Simulation summary

zinc-blende AlP, Ti incorporated on the Al sublattice (Ti_Al) by r²SCAN → shortest Ti–P bond length, q = +1 2.41 Å, Ti displacement from the ideal lattice site, charge state +1 0.06 Å, shortest Ti–P bond length, q = 0 2.43 Å, Ti displacement from the ideal lattice site, charge state 0 0.05 Å, shortest Ti–P bond length, q = -1 2.44 Å, Ti displacement from the ideal lattice site, charge state -1 0.01 Å
zinc-blende GaP, Ti interstitial defect (Ti_i) by r²SCAN → shortest Ti–P bond length, q = +3 2.38 Å, shortest Ti–Ga bond length, q = +2 2.56 Å, shortest Ti–Ga bond length, q = +1 2.53 Å, shortest Ti–Ga bond length, q = 0 2.46 Å, shortest Ti–Ga bond length, q = -1 2.44 Å